Computed values

With DFT (r2SCAN), we obtain for an As$_{\mathrm{Se}}$ center in RbNa$_2$TaSe$_4$ (I$\bar{4}$2m, No. 121) (1 in every 16 substituted) (remark: doubtful: it includes the strain energy of another functional's geometry) a substitution energy of 2.60 eV.

With rVV10, we obtain for a Zn$_{\mathrm{In}}$ center (site 4 of 6) in In$_3$GaSe$_2$S$_2$ (P3m1, No. 156) (1 in every 18 substituted) a substitution energy of 0.44 eV.